* orthorhombic Ta4Ir5Ga (Pmmm): r2SCAN meta-GGA formation energy per atom -0.61 eV per atom
* tetragonal Pt6CuSn (P4/mmm): r2SCAN meta-GGA unscreened Drude plasma frequency ħω_p 4.96 eV, lowest volume plasmon energy Ep 23.32 eV, Q_LSP (−ε′/ε″) at 633 nm 0.23, solar energy absorption of an opaque layer 35 %, visible light transmittance of a 10 nm film 15 %, spectral width of the indefinite-permittivity range 0.00 eV
* orthorhombic Y2Al3Si (Pmm2): r2SCAN meta-GGA mean Bader effective charge QB of Y 1.55 e, mean Bader effective charge QB of Si -2.57 e
* Ti2ZnC (R-3m): r2SCAN meta-GGA reflectance dip wavelength 520 nm, dip reflectivity R_dip 41 %
* rhombohedral Ca2PbNpO6 (R3): r²SCAN+U Np–O nearest-neighbor distance 2.08 angstrom, Ca–O nearest-neighbor distance 2.31 angstrom, Pb–O nearest-neighbor distance 2.41 angstrom
* trigonal Ba2NiC2 (P-3m1): r2SCAN meta-GGA formation energy per atom -0.14 eV per atom
* tetragonal La2AgGa (P4/mmm): r2SCAN meta-GGA formation energy per atom -0.43 eV per atom
* CuAu5 (Amm2): r2SCAN meta-GGA copper 3d occupation number per atom 9.8, occupied Cu 3d band center relative to the Fermi level -2.28 eV, gold 5d occupation number per atom 9.8, occupied Au 5d band center relative to the Fermi level -4.39 eV
* Tl3LaPr2Te6 (C2/m): r²SCAN+rVV10 density-of-states mass of conduction electrons 2.0 m0, effective density of states in the conduction band at 300 K 6.9e+19 per cm³, energy separation between the two lowest conduction bands 0.21 eV, effective hole mass 0.25 m0, hole DOS effective mass 0.24 m0, effective density of states in the valence band at 300 K 3e+18 per cm³
* tetragonal Eu3Ag2 (P4/mbm): r2SCAN meta-GGA interband imaginary permittivity ε″ at 3 eV 4.9, interband imaginary permittivity ε″ at 5 eV 3.3
* orthorhombic Sr3Mn2N4 (Pnna): r2SCAN meta-GGA B/G ratio 2.00, longitudinal elastic wave velocity (vl) 5.39 km/s, shear-wave speed cs 2.95 km/s, Debye velocity 3.29 km/s, θD 392 K, amorphous limit of the lattice thermal conductivity 1.0 W/m·K
* hexagonal Ca3AlN3 (P63/m): r2SCAN meta-GGA computed Eg^dir 1.17 eV
* Fe2AlSi (Pm-3m): r2SCAN meta-GGA formation energy per atom -0.25 eV per atom
* triclinic Fe3F8·2H2O (P-1): r²SCAN+U 11 component of the elastic stiffness tensor in Voigt notation 79.1 GPa, 12 component of the elastic stiffness tensor in Voigt notation 31.4 GPa, 13 component of the elastic stiffness tensor in Voigt notation 31.3 GPa, 22 component of the elastic stiffness tensor in Voigt notation 81.2 GPa, 23 component of the elastic stiffness tensor in Voigt notation 32.8 GPa, 33 component of the elastic stiffness tensor in Voigt notation 112 GPa
* tetragonal CaPdGaGe2 (I-4m2): r2SCAN meta-GGA mean Bader effective charge QB of Ca 1.41 e, mean Bader effective charge QB of Pd -0.65 e, mean Bader effective charge QB of Ga 0.25 e, mean Bader effective charge QB of Ge -0.50 e
* cubic Y4Fe7Ge6 (Im-3m): r2SCAN meta-GGA shear elastic modulus 65.4 GPa, elastic modulus (E) 159 GPa, Poisson ratio 0.22, crystallographic density Dx 6.77 g/cc, K 94.0 GPa, universal elastic anisotropy index 0.06